Formula	Space group	Case	Functional	Remark	Highest zone-center phonon [cm-1]
NaRuF6	R-3	+1% biaxial strain in the (0001) plane, other dimensions held	r²SCAN	without LO-TO splitting	659
Sr<sub>3</sub>Hf<sub>3</sub>Sb<sub>2</sub>P<sub>4</sub>	P-1, triclinic	lattice parameters set to Ba<sub>3</sub>Hf<sub>3</sub>Sb<sub>2</sub>P<sub>4</sub> values	PET-MAD-S 1.6 (machine-learned potential)	without LO-TO splitting	296